Simulation summary

compound  symmetry  case  method  remark  result
aluminum niobate (AlNbO4)  P2, No. 3  P-for-O substitution (site 4 of 6), substituted fraction x = 1/24  DSH  doubtful: differences from other cells or methods may come from unequal k-meshes, smearings or other settings  largest local spin magnetic moment μ_spin 0.487 μ_B
Y3Pt2Ni  P21/m, No. 11  (010)-oriented surface, film 8.7 angstroms in thickness  PBEsol  -  workfunction 3.59 eV
Zr2PdAu3  P4mm, No. 99  Li-for-Pd substitution, substituted fraction x = 1/4  PBEsol  -  ΔE_sub 1.28 eV
Mo5Ir4Rh  P4/mmm, No. 123  -  r2SCAN  -  average volume per atom 14.7 Å³/atom
V2NbMoTe8  Pmm2, No. 25  Hf-for-vanadium substitution (site 1 of 2), substituted fraction x = 1/4  r2SCAN  -  D(E) averaged from about 0.4 eV below to about 0.4 eV above E_F 0.491 states/eV per atom; spin polarization ratio near the Fermi energy 9.49 %; total spin magnetic moment of the cell 5.035 μ_B; largest local spin magnetic moment μ_spin 1.502 μ_B
Al5NP4  I-4, No. 82  neutral P-on-Al antisite (next to 4 P), 30-atom supercell, elemental reference states  r2SCAN  -  E_f 3.42 eV
ZrTi7C4  Pm, No. 6  -  r2SCAN  -  D(E) averaged from about 0.4 eV below to about 0.4 eV above E_F 0.622 states/eV per atom
Li4CaSb2  R-3m, No. 166  -  HSE06  -  unit-cell edge length a 4.652 Å; c 24.31 Å; ρ_calc 3.405 g/cm³; average distance from each atom to its closest neighbor 2.815 Å; shortest interatomic distance d_min 2.691 Å